| Formula | Symmetry | System | Method | Work function φ [eV] |
|---|---|---|---|---|
| Co₂Al | P3̄m1, #164 | (112̄0) face, film thickness 7.9 Å | DFT-r2SCAN | 4.90 |